Simulation summary

Compound & Space group & Method & Result \\
\hline
Ni3P & Cmcm & r2SCAN & free-carrier plasma frequency 4.1 eV; root-mean-square Fermi velocity 0.42 ×10⁶ m/s; Allen–Dynes logarithmically averaged phonon energy 21 meV; coupling-weighted RMS phonon energy 26 meV; electron-phonon coupling constant λ times mean square phonon energy 110 meV²; phonon energy ħω where cumulative λ(ω) reaches λ/2 20 meV \\
Ag$_{3}$NaO$_{2}$ & Ibam, no. 72 & r2SCAN & specific heat at constant volume at 298 K 0.347 J/(g K) \\